compound & space group & system & theory & remark & E$_{f}$ [eV] \\
\hline
ordered In$_{0.5}$Ga$_{0.25}$Al$_{0.25}$P & Pc & neutral Al-site vacancy, relative to the pure elements, supercell of 32 atoms & DFT-LDA & doubtful: it includes the strain energy of another functional's geometry & 3.88 \\